Simulation summary

1. tetragonal Ca₂AgGaTe₄ (I4̄2m): r2SCAN+rVV10 calculated density 4.35 g cm⁻³, energy relative to competing phases 229 meV per atom, atomisation energy per atom 3.47 eV atom⁻¹
2. monoclinic ZrMo₂O₈ (C2/m): optB86b-vdW calculated density 4.19 g cm⁻³, energy relative to competing phases 20 meV per atom [lab value: ZrMo2O8 (phase not stated): density 3.9 g/cm³]
3. orthorhombic CaPdSb (Pnma): r2SCAN calculated density 6.56 g cm⁻³, energy relative to competing phases -54 meV per atom, atomisation energy per atom 3.92 eV atom⁻¹, density of states at the Fermi level 0.46 per eV per atom
4. Cd4Te3Se (P-43m): r2SCAN+rVV10 calculated density 5.74 g cm⁻³, energy relative to competing phases 11 meV per atom, atomisation energy per atom 2.50 eV atom⁻¹
5. tetragonal MnCuAl₂ (P4/mmm): r2SCAN calculated density 5.37 g cm⁻³, energy relative to competing phases -2 meV per atom, atomisation energy per atom 3.86 eV atom⁻¹, density of states at the Fermi level 0.30 per eV per atom
6. CuTiO3 (P21/c): r2SCAN calculated density 4.90 g cm⁻³, energy relative to competing phases 92 meV per atom, atomisation energy per atom 5.63 eV atom⁻¹
7. trigonal Ge₃TeSe₂ (P3̄m1): rev-vdW-DF2 calculated density 5.85 g cm⁻³
8. cubic ordered Hf₀.₉₃₇₅Zr₀.₀₆₂₅O₂ (Im3̄m): r2SCAN calculated density 10.63 g cm⁻³, energy relative to competing phases 78 meV per atom
9. monoclinic BaLa₇Ti₈Sb₈O₄₈ (C2): r2SCANh calculated density 5.45 g cm⁻³, energy relative to competing phases 42 meV per atom
10. tetragonal RbY(SeO₄)₂ (I4̄): r2SCAN calculated density 4.71 g cm⁻³, energy relative to competing phases 111 meV per atom, atomisation energy per atom 4.31 eV atom⁻¹
11. monoclinic ordered CdSiAs₁.₅P₀.₅ (C2): r2SCAN+D4 calculated density 4.85 g cm⁻³, energy relative to competing phases 3 meV per atom
12. orthorhombic YZr (Pbcm): r2SCAN calculated density 5.25 g cm⁻³, energy relative to competing phases 64 meV per atom, atomisation energy per atom 4.84 eV atom⁻¹, density of states at the Fermi level 0.89 per eV per atom
13. rhombohedral Zr₃₅Ti₃₆MnAl₃₆ (R3̄m): PBEsol calculated density 5.09 g cm⁻³, energy relative to competing phases 48 meV per atom, density of states at the Fermi level 0.98 per eV per atom
14. rhombohedral Sc₄As₃Se (R3̄m): r2SCAN calculated density 4.89 g cm⁻³, energy relative to competing phases 9 meV per atom, atomisation energy per atom 5.10 eV atom⁻¹, density of states at the Fermi level 0.26 per eV per atom
15. orthorhombic ScCoSn (Pnma): r2SCAN calculated density 6.64 g cm⁻³, energy relative to competing phases 23 meV per atom, atomisation energy per atom 4.43 eV atom⁻¹, density of states at the Fermi level 0.32 per eV per atom
16. Y3CBi (Cmmm): r2SCAN calculated density 6.66 g cm⁻³, energy relative to competing phases -3 meV per atom, atomisation energy per atom 5.16 eV atom⁻¹, density of states at the Fermi level 0.50 per eV per atom